1. gas-phase reaction InMe2(OtBu) → InMe2 + OtBu: a collision-limit estimate on CCSD(T)//PBE0-D3(BJ) (remark: not checked against measurements) upper bound on log10(k∞/s⁻¹) at 200 °C -19.0, upper bound on log10(k∞/s⁻¹) at 300 °C -12.3, upper bound on log10(k∞/s⁻¹) at 400 °C -7.5
2. amorphous In-Zn-O with In:Zn = 2:1, Zn atom (bonded to 5 O; to 4 O without the defect; 2.47 Å from the defect) at interstitial H (charge -1; as a hydroxyl; nearest metals Zn at 2.5 Å, Zn at 2.6 Å, In at 2.6 Å, In at 2.6 Å and In at 2.8 Å): r²SCAN (remark: such values missed their lab check; a learned potential made the glass; it may ionize in a larger cell; metals trap two of the electrons, and in HSE06 such forms are almost never as stable as charge +1; includes a lasting rearrangement of the glass) ⁶⁷Zn quadrupolar coupling constant C_Q 16.4 MHz, electric-field-gradient (EFG) asymmetry η 0.50
3. elementary step CH3CCC(CH3)O* + * → CH3CCCCH3* + O* on Mo(110): r2SCAN+rVV10//rev-vdW-DF2 (remark: the same calculation in rev-vdW-DF2 missed its lab check) barrier height from the adsorbed reactant to the transition state 0.27 eV, E_TS relative to the gas-phase reactant -5.12 eV
4. the reaction CHCHCHCHCH* + O* → CHCHCHCHC* + OH* on Ru(0001): harmonic transition-state theory on r2SCAN+rVV10//rev-vdW-DF2 (remark: the same calculation in rev-vdW-DF2 missed its lab check on barriers) log10(k_f/s⁻¹) at 200 °C, per site at unit coverages -1.9, log10(k_f/s⁻¹) at 300 °C, per site at unit coverages 0.8, log10(k_f/s⁻¹) at 400 °C, per site at unit coverages 2.7, log10 of the site-normalized backward rate constant in s⁻¹ at unit coverages, 300 °C 3.0
5. SiO2(101) (α-cristobalite, single SiOH: 4.9 nm⁻²), adsorbed product of the step O-HfCl3* + H2S → O-HfCl2(SH)* + HCl (earlier: HfCl4 binds at O-H and loses Cl as HCl), coverage 0.61 per nm²: r2SCAN on r2SCAN+rVV10 geometries (remark: the product may have lower forms) ΔE_vac relative to the adsorbate-free surface 0.48 eV
6. bulk ZrF4 (C2/c), etch reaction ZrF4(s) + 3 HBr(g) → ZrFBr3(g) + 3 HF(g): rev-vdW-DF2//r2SCAN+rVV10 (remark: only r2SCAN+rVV10 has a lab check's verdict) overall reaction energy, normalized per atom removed 2.55 eV
7. gas-phase dissociation YH(vinyl)2⁻ → YH(vinyl) + C2H3⁻: ωB97M-V//ωB97X-D3(BJ) (remark: not checked against measurements) ΔE of dissociation at 0 K 3.31 eV
8. nitrided SiO2 on the polar faces of 4H-SiC, Si atom (bonded to 1 H at 1.75 Å and 3 C at 1.82 to 1.86 Å; bonded to the added H; 6.0 Å into the 4H-SiC from the interface at the Si face (0001) of 4H-SiC) at interstitial H (charge +1; 4.5 Å into the 4H-SiC from the interface at the Si face (0001) of 4H-SiC) in a stack: PBEsol ΔSCF on HSE06 geometries (remark: atoms' shifts narrowly missed their lab check; one small model of the interface; the frozen core made Si's shifts 12% too large in test molecules) E_B(Si 2p) − ⟨E_B⟩(Si 2p inside defect-free 4H-SiC) 1.04 eV, ΔE_init(Si 2p) relative to the mean binding energy inside defect-free 4H-SiC 1.13 eV, final-state term of ΔBE(Si 2p) vs. avg. BE inside defect-free 4H-SiC -0.09 eV
9. gaseous NH2⁺, triplet, cation of: amino radical: ωB97X-D3(BJ) q_Hirshfeld(N) 0.39 e, Hirshfeld partial charge on each hydrogen atom 0.31 e, Hirshfeld atomic spin population of nitrogen 1.85, Hirshfeld ρ_s per H atom 0.08
10. bixbyite In2O3, K replacing In, S6-symmetric In site, charge -2, no free-carrier scattering, 1e20 defects/cm³: HSE06 (partly with r2SCAN force constants) + T-matrix and Boltzmann transport (remark: the same calculation in r2SCAN missed its lab check on dopants that give free carriers; the defect's scattering is probably a little low) average phonon-defect relaxation rate 1/τ at 0.5 THz, force-constant change only 0.033 ns⁻¹, average phonon-defect relaxation rate 1/τ at 1 THz, force-constant change only 0.55 ns⁻¹, average phonon-defect relaxation rate 1/τ at 1.5 THz, force-constant change only 75 ns⁻¹, average phonon-defect relaxation rate 1/τ at 2 THz, force-constant change only 18 ns⁻¹, average phonon-defect relaxation rate 1/τ at 3 THz, force-constant change only 58 ns⁻¹, average phonon-defect relaxation rate 1/τ at 4 THz, force-constant change only 70 ns⁻¹
11. gaseous HfF4(OH2), name: aquatetrafluorohafnium: ωB97M-V//ωB97X-D3(BJ) fluorine 2p content of the orbital vacated by vertical electron removal 63 %, oxygen 2p content of the orbital vacated by vertical electron removal 36 %, rms radius of the hole orbital for vertical ionization 2.0 Å
12. bare monoclinic HfO2(-111), ordered monolayer of the sulfonic acid C4H10O3S (R-SO3H → RSO3* + H*, R = butyl, H* on a surface anion), 2.29 molecules per nm², 1 per cell: optB88-vdW on rev-vdW-DF2 geometries (remark: this kind of calculation missed its lab check; such changes were mostly too negative) ΔΦ (vacuum level shift, no band bending) -1.34 eV
13. Si–Si backbond rupture by HF in an aqueous medium at a Si(100) site modeled as SiF2-Si on an edge of a Si10 cage with H termination, 3 further explicit waters, etchant at 1 mol/L, associative path: r2SCAN-D4/SMD//B3LYP-D4 (remark: this method missed its lab check; in ωB97M-V/SMD it lies below a neighboring minimum, so is no barrier from that side) Gibbs free energy difference ΔG at 25 °C of transition state 1 (Si-F formation accompanied by H transfer) with respect to the sum of the isolated reactants 30.9 kJ/mol
14. amorphous phase of InGaZnO4 (3 K/ps quench), Zn atom (bonded to 4 O; 3.68 Å from the defect) at an O vacancy (charge +2; the missing O was bonded to 3 In and 1 Zn; nearest metals In at 2.2 Å, In at 2.3 Å, In at 2.6 Å, Zn at 2.7 Å and Ga at 3.1 Å): r²SCAN (remark: not checked against measurements; a learned potential made the glass; without the cell's charged background, about 0.2 eV higher per unit of positive charge; with the core hole its sign may differ) initial-state ΔBE(Zn 1s) vs. the Zn mean in the defect-free film 0.30 eV, Zn 1s BE shift (initial state only, same atom, defective minus pristine) 0.12 eV
15. Al_i in a-SiOCN:H (11% H), mean over cells' lowest sites: HSE06 on r2SCAN geometries (remark: not checked against measurements; the glass is a bond-switching model) E(3+/+) - E_VBM 1.07 eV, E(+/0) - E_VBM 3.49 eV
16. amorphous HfOF2, reaction Hf* + 4 F* + 3 Hhfac(g) → Hf vacancy + HfF(hfac)3(g) + 3 HF(g) at a top Hf atom (originally bonded to 6 F), 1.39 nm² cell: ωB97M-V//r2SCAN+rVV10 (remark: r2SCAN+rVV10 missed its lab check on which materials etch; one site of one small amorphous model) overall reaction energy, normalized per atom removed 2.30 eV
17. AlN(10-10) slab with each top Al terminated by a single NH2 and each top N by a single H, C atom (in C2H5Al; bonded to 2 H, C and Al) of the adsorbed product of the step N-H* + N-AlEt2* → (N)2AlEt* + C2H6 (earlier: AlEt3 monomer binds at N-H and loses Et as C2H6), coverage 1.08 per nm²: r2SCAN+rVV10 (remark: the product may have lower forms) length of the C–H bond 1.10 Å, bond distance R(C–C) 1.54 Å, length of the C–Al bond 1.97 Å, vertical position with respect to the top non-H surface atom prior to adsorption 1.8 Å
18. gas-phase reaction Zr(NMe2)3(OiPr) → Zr(NMe2)2(OiPr) + NMe2: a collision-limit estimate on PBE0-D3(BJ) (remark: not checked against measurements) upper bound on log10(k∞/s⁻¹) at 200 °C -18.7, upper bound on log10(k∞/s⁻¹) at 300 °C -12.0, upper bound on log10(k∞/s⁻¹) at 400 °C -7.3
19. unpassivated Rh(111) surface, reaction AlMe3 → AlMe2* + Me* (dissociative adsorption), 0.99 nm² cell: RPBE//r2SCAN+rVV10 (remark: r2SCAN+rVV10 missed its lab check on barriers; its electronic state is in doubt; r2SCAN+rVV10's magnetism here may be an artefact) activation barrier from the adsorbed state 0.03 eV, transition-state energy relative to the separated reactants -0.78 eV, backward reaction barrier -0.01 eV
20. tantalum silicide Ta2Si (I4/mcm): RPBE + Boltzmann transport (remark: the same calculation in r2SCAN missed its lab check) electrical resistivity due to phonon scattering at 295 K, current along a 45.8 μΩ·cm, electrical resistivity due to phonon scattering at 295 K, current along c 30.2 μΩ·cm, directionally averaged electron-phonon resistivity at 295 K 39.0 μΩ·cm
21. Sc-doped wurtzite AlN with Sc on 27.1% of cation sites, (0001) film at +1% biaxial strain, one quasi-random Al35Sc13N48 cell, lowest unconstrained path found for polarization reversal in 48 formula units: HSE06 on r2SCAN+rVV10 geometries (remark: not checked against measurements) polarization switching barrier 63.3 meV per formula unit
22. cubic Y2O3 (Ia-3), F replacing O: r²SCAN unpaired electron count at charge +1 0.0, unpaired electron count at charge 0 1
23. SiMe3(NEt2) adsorbed on Si(100)-(2×1), with one OH and one H on each dimer, and every OH on the same side of the row, coverage 0.85 per nm², intact: rev-vdW-DF2//r2SCAN+rVV10 (remark: not checked against measurements) electronic adsorption energy ΔE_ads, exothermic negative -0.81 eV
24. formerly bare MgO(100) after exchanging 5.7 O per nm² for Br at 2 Br per O, reaction O(surface) + 2 HBr(g) → 2 Br(surface) + H2O(g), 1.41 nm² cell: r2SCAN+rVV10 (remark: not checked against measurements; a rebuilt layer, which a real surface needn't reach) coverage-averaged reaction energy, 0 → this coverage -0.86 eV, mean ΔE_rxn from 2.8 nm⁻² up to this coverage -0.65 eV
25. elementary step Al(CH3)2ClI* + * → Al(CH3)2Cl* + I* on Al3Ti(110) with Al termination: RPBE//rev-vdW-DF2 barrier height from the adsorbed reactant to the transition state 0.59 eV
26. SiCl3I(ads) → SiCl3(ads) + I(ads) on Si-terminated PtSi(011) (axes b < a < c): harmonic transition-state theory on optB88-vdW//rev-vdW-DF2 (remark: the same calculation in rev-vdW-DF2 missed its lab check on barriers) log10 of the forward rate constant in s⁻¹ at 200 °C 7.8, log10 of the forward rate constant in s⁻¹ at 300 °C 8.6, log10 of the forward rate constant in s⁻¹ at 400 °C 9.2, log10 of the site-normalized backward rate constant in s⁻¹ at unit coverages, 300 °C -5.2, log10 of the reaction probability per gas-surface collision at 300 °C -3.2
27. amorphous In-Zn-O with In:Zn = 1:5, O atom (of those within 4 Å) whose 1s level changes most at interstitial H (charge -1): r²SCAN (remark: such values missed their lab check; a learned potential made the glass; most sites probably have a lower form) mean magnitude of the ¹⁷O quadrupolar coupling constant C_Q over 8 sites 2.96 MHz, lower end of the range of ¹⁷O C_Q magnitudes across 8 sites 1.90 MHz, max abs(C_Q) of ¹⁷O over 8 sites 5.50 MHz, standard deviation (1σ) of the magnitude of the ¹⁷O quadrupolar coupling constant C_Q over 8 sites 1.16 MHz
28. single Rh atom on unsupported pristine trigonal-prismatic (1H) monolayer MoS2 at 4% equibiaxial tensile strain: rev-vdW-DF2 on r2SCAN+rVV10 geometries (remark: the same calculation in r2SCAN+rVV10 missed its lab check) E_b at the lowest-energy site, relative to the free atom (positive = bound) 3.56 eV, relative energy of the permeation transition state (reference: isolated atom) -1.61 eV
29. zinc-blende SiGe (F-43m), interstitial C, an ordered alloy, charge -1, spin 1/2, about Cs symmetry, nucleus: Ge with 1 C at 1.88 Å and 2 Si at 2.32 Å, with the most spin: PBEsol on HSE06 geometries ∫(ρ↑ − ρ↓) dV over the atom's Voronoi cell 0.308 electrons
30. amorphous MoO3 with 4.1 OH per nm² (a model of molybdenum's native oxide), carrying the product of O-H* + MoO2Cl2 → O-MoO2Cl* + HCl, H2 adsorbed, 1.46 nm² cell, gas at 10 Pa: transition-state theory on r2SCAN+rVV10 (remark: not checked against measurements; one patch of a glass that a learned potential made; the precursor's own reaction is doubtful) base-10 logarithm of the equilibrium fractional coverage of the intact adsorbate at 250 °C, without reactions -6.9
31. the aqueous reaction H2O2 + Sn(OH)2(CH3)(OSn(OH)3) → Sn(OH)3(OOH) + Sn(OH)3(CH3), undissociated molecules at 1 mol/L in pure water, no explicit solvent: ωB97M-V/SMD//B3LYP-D4 (remark: checked against only a few measurements) reaction free energy at 25 °C 13.8 kJ/mol, electronic reaction energy 34.2 kJ/mol
32. anatase TiO2 with 1 Dy for Ti and 1 F for O in 8 formula units, lowest arrangement found, stress-free, space group Cm, the ideal anatase cell's axes a ≤ b: PBEsol (remark: the same calculation in PBEsol on the r2SCAN+rVV10 structure missed its lab check; the anatase cell is probably only metastable) clamped-ion permittivity ε_∞,a 5.75, bb component of the electronic dielectric tensor 6.24, optical permittivity ε_∞ along c 5.66